When cubic Sc₂NiSe₄ [Fd-3m, no. 227] is calculated with PET-OMat-S (machine-learned potential) (remark: not the ground state), the lowest ω_opt(Γ) (< 0 if imaginary) is 62.55 cm⁻¹.
When Cs2NaI3 [P-3m1] is calculated with PET-MAD-S 1.6 (machine-learned potential), the lowest ω_opt(Γ) (< 0 if imaginary) is 34.97 cm⁻¹.
When L10 NiCu ((001) in-plane biaxial strain of -0.8%) is calculated with r²SCAN, the lowest ω_opt(Γ) (< 0 if imaginary) is 194.8 cm⁻¹.
When cubic ScNaSn [F-43m, no. 216] is calculated with PET-MAD-S 1.6 (machine-learned potential), the lowest ω_opt(Γ) (< 0 if imaginary) is 109.7 cm⁻¹.
We ran vdW-DF2 on Mg2SbI [R3m] and found that its lowest ω_opt(Γ) (< 0 if imaginary) is 18.45 cm⁻¹.
We ran GGA-PBE on MgInAlO4 [R3m] (at 3 GPa) and found that its lowest ω_opt(Γ) (< 0 if imaginary) is 117.8 cm⁻¹, its ⟨ε_∞⟩ is 3.605, its isotropically averaged refractive index n(λ → ∞) is 1.899 and its birefringence Δn (n_e − n_o) is -0.090.
We ran GGA-PBEsol on cubic KBaH₃ [Pm-3m, no. 221] and found that its lowest ω_opt(Γ) (< 0 if imaginary) is -487.4 cm⁻¹.
We ran PBE+D3(BJ) on ScSbSe2Te [R3m] and found that its lowest ω_opt(Γ) (< 0 if imaginary) is 51.61 cm⁻¹.
We ran GGA-PBEsol on trigonal ordered AlP₀.₅As₀.₅ [P3m1, no. 156] (-3% [0001] uniaxial strain, lateral dimensions fixed) and found that its lowest ω_opt(Γ) (< 0 if imaginary) is 74.15 cm⁻¹ and its ⟨ε_∞⟩ is 8.917.
We ran SevenNet-0 (machine-learned potential) on trigonal Cd₃ZnSe₂Te₂ [P3m1, no. 156] and found that its lowest ω_opt(Γ) (< 0 if imaginary) is 23.68 cm⁻¹.
We ran PET-OMat-S (machine-learned potential) on zinc-blende AlP [F-43m, no. 216] ((110) in-plane biaxial strain of -3%) and found that its lowest ω_opt(Γ) (< 0 if imaginary) is 441.7 cm⁻¹.
When β-SbO₂ is calculated with PET-OMAD-S+D3(BJ) (machine-learned potential), the lowest ω_opt(Γ) (< 0 if imaginary) is 79.11 cm⁻¹.
When trigonal YGa₂N₃ [P3m1, no. 156] is calculated with PET-OMat-S (machine-learned potential), the lowest ω_opt(Γ) (< 0 if imaginary) is 76.54 cm⁻¹.
When cubic CaH₂ [Fm-3m, no. 225] is calculated with AM05, the lowest ω_opt(Γ) (< 0 if imaginary) is 678.9 cm⁻¹.
When tetragonal InBP₂ [P-4m2, no. 115] is calculated with r²SCAN, the lowest ω_opt(Γ) (< 0 if imaginary) is 128.9 cm⁻¹.
When trigonal Mg₂PBr [P3m1, no. 156] ((0001) in-plane biaxial strain of -3.6%) is calculated with GGA-PBE, the lowest ω_opt(Γ) (< 0 if imaginary) is 71.07 cm⁻¹.
When rhombohedral PbSnAs₂ [R3m, no. 160] is calculated with PET-OMat-S+D3(BJ) (machine-learned potential), the lowest ω_opt(Γ) (< 0 if imaginary) is 22.56 cm⁻¹.
When AuCuSnIn [P3m1] is calculated with PET-MAD-S 1.6 (machine-learned potential), the lowest ω_opt(Γ) (< 0 if imaginary) is 76.75 cm⁻¹.
We ran GGA-PBEsol on rhombohedral GaAlO₃ [R-3, no. 148] and found that its lowest ω_opt(Γ) (< 0 if imaginary) is 177.5 cm⁻¹.
We ran Stillinger-Weber (force field) on trigonal Zn₄SSeTe₂ [P3m1, no. 156] and found that its lowest ω_opt(Γ) (< 0 if imaginary) is 49.31 cm⁻¹.
We ran SevenNet-l3i5 (machine-learned potential) on monoclinic RhAg₂Cu₂Al₅ [Cm, no. 8] and found that its lowest ω_opt(Γ) (< 0 if imaginary) is 65.95 cm⁻¹.
We ran GGA-PBEsol on trigonal ordered Sc₀.₅In₀.₅N [P3m1, no. 156] and found that its lowest ω_opt(Γ) (< 0 if imaginary) is 121.7 cm⁻¹ and its ⟨ε_∞⟩ is 6.930.
When Th3Al2 [P4/mbm] is calculated with GGA-PBEsol, the lowest ω_opt(Γ) (< 0 if imaginary) is 42.98 cm⁻¹.
When KTaO3 [Pm-3m] (+2% biaxial strain in the (001) plane, other dimensions held) is calculated with GGA-PBE, the lowest ω_opt(Γ) (< 0 if imaginary) is -210.9 cm⁻¹.
We ran MACE-MPA-0 (machine-learned potential) on tetragonal Sr₂RuPbO₆ [P4/mmm, no. 123] and found that its lowest ω_opt(Γ) (< 0 if imaginary) is -117.0 cm⁻¹.
When orthorhombic P [Cmce, no. 64] ((010) in-plane biaxial strain of +1.6%) is calculated with PBE+D4, the lowest ω_opt(Γ) (< 0 if imaginary) is 101.4 cm⁻¹.
When trigonal RbAgI₂ [P-3m1, no. 164] (under 3 GPa pressure) is calculated with WC, the lowest ω_opt(Γ) (< 0 if imaginary) is 71.14 cm⁻¹.
When tetragonal TaAl [P4/mmm, no. 123] is calculated with GGA-PBE, the lowest ω_opt(Γ) (< 0 if imaginary) is 208.2 cm⁻¹.
We ran PET-OMat-S (machine-learned potential) on tetragonal Hf₂ZrTiO₈ [P-42m, no. 111] ((001) in-plane biaxial strain of +0.75%) and found that its lowest ω_opt(Γ) (< 0 if imaginary) is 92.74 cm⁻¹.
When trigonal ordered Cd₀.₅Hg₀.₅Te [P3m1, no. 156] (+1% [11-20] uniaxial strain, lateral dimensions fixed) is calculated with Stillinger-Weber (force field), the lowest ω_opt(Γ) (< 0 if imaginary) is 45.19 cm⁻¹.
We ran GGA-PBEsol on tetragonal ordered Hf₀.₅Zr₀.₅N [P4/mmm, no. 123] and found that its lowest ω_opt(Γ) (< 0 if imaginary) is 177.6 cm⁻¹.
We ran SevenNet-0 (machine-learned potential) on orthorhombic AgAuS [Cmcm, no. 63] and found that its lowest ω_opt(Γ) (< 0 if imaginary) is 19.53 cm⁻¹.